Calculations on Ir2Si [P63/mmc] (at a pressure of 10 GPa) with LDA yield an atomic volume of 13.0 Å³ per atom.